| compound | case | theory | remark | ΔG⦵ at 25 °C [kJ/mol] |
|---|---|---|---|---|
| the aqueous conversion of [Ru(C2H5O7P2)(OH)(H2O)2] (octahedral, triplet, ligand bound by 1 alcohol O and 2 phosphoryl O, protonated at phosphoryl O ×2) to [Ru(C2H6O7P2)(OH)2(H2O)] (trigonal bipyramidal, singlet, ligand bound by 1 alcohol O and 1 phosphoryl O, protonated at phosphoryl O ×3) | balanced by liquid water; ligand, in any protonation state: 1-hydroxyethane-1,1-diphosphonate | LC-ωPBE-D3(BJ)/SMD//B3LYP-D4 with no outer waters | not checked against measurements | 42.2 |